Calculated properties

DFT-PBEsol gives a slab cut parallel to the (010) plane of Lu1 Ni1 (thickness ≈ 8 Å, La substituted for the outermost Lu) a vacuum work function of 2.95 eV.
DFT-HSE06 gives a (110)-oriented surface of Co1 Pd1 Pt2 [#123] (7.6 Å thick) (remark: doubtful: the run may have ended in a false, metastable or unconverged electronic or spin state) a near-Fermi-level density of states (DOS, window half-width ≈ 0.2 eV) of 0.346 states/eV per atom, a spin polarization P close to the Fermi level of 13.89 % and a highest spin moment of any atom of 2.574 μB.
SOGGA gives Br6 Mn1 V2 [#12] (remark: not the ground state) a total magnetic moment per atom of 1.22 μB/atom.
DFT-HSE06 gives the (11-20) surface of AuAgCuIn [P3m1] (6.0 Å film) a vacuum work function of 4.38 eV.
BEEF-vdW predicts that Cd4 La3 Pt4 [#71] has a calculated band-gap energy of 0.00 eV.
LDA+U gives a (010)-oriented surface of Li3 Ni2 O6 Sb1 [#12] (4.5 Å thick) an ionisation energy of 5.30 eV.
DFT-PBEsol predicts that P substituting for N (next to 6 Al) in YSc2Al3N6 [P-3m1] (1 in 24) has a ΔE_sub of 3.58 eV.
DFT-r2SCAN predicts that a neutral Hg-site vacancy in Ba2 Hg1 P1 Sb1 [#2] (30-site supercell) has an average outward relaxation of the first-neighbor shell around the defect of -0.599 Å and a largest displacement magnitude among host-lattice atoms of 1.403 Å.
DFT-r2SCAN predicts that a neutral Fe-site vacancy in Ag2 Fe2 O5 S2 Sr3 [#139] (28-site supercell) (remark: not the ground state) has a cell spin magnetic moment of 12.01 μB and a highest spin moment of any atom of 3.506 μB.
DFT-PBEsol predicts that the (100) surface of Ta3W2Mo3 [Immm] (4.8 Å film) has a calculated band-gap energy of 0.00 eV.
DFT-r2SCAN predicts that Rb substituting for Ba in BaMgAg2In2 [C2/m] (1 in 4) has a near-Fermi-level density of states (DOS, window half-width ≈ 0.4 eV) of 0.432 states/eV per atom.
MACE-MPA-0 (machine-learned potential) gives a (100)-oriented surface of Co1 Pd3 [#139] (7.6 Å thick) a surface energy γ of 1.66 J m-2.